Computed values

| Compound | Case | Theory | Remark | Areal density of Ti(film)–N(electrode) contacts [per nm²] | Length of the shortest contact between titanium in the film and nitrogen in the electrode [Å] | Mean contact distance d(Ti_film–N_electrode) [Å] | Areal density of O(film)–Ti(electrode) contacts [per nm²] | Length of the shortest contact between oxygen in the film and titanium in the electrode [Å] | Mean contact distance d(O_film–Ti_electrode) [Å] |
|---|---|---|---|---|---|---|---|---|---|
| shorted MIM structure with TiN(001) plates and a (001)-oriented P4mm PbZr₀.₅Ti₀.₅O₃ insulator | 16 cation planes thick, ending in (Zr,Ti)O2 below and PbO above, ordered alloy, rock-salt TiN strained to fit the film, abrupt single-domain model, polarized away from the top interface, at the interface that the polarization points toward | r2SCAN+rVV10 | not checked against measurements; the electrode is strained by up to 5.5% | 3.1 | 2.06 | 2.06 | 12.6 | 2.19 | 2.19 |